DFT results

With DFT (PBEsol), we obtain for a neutral vacant Y site (14-fold site) in Y3NbRu4 [P4/mmm] (32-atom supercell, elemental reference states) a defect formation energy of 4.49 eV.
With SevenNet-0 (machine-learned potential), we obtain for the neutral In self-interstitial in ScIn2AlN4 [Amm2] (32-atom supercell, elemental reference states) (remark: doubtful) a defect formation energy of 2.66 eV.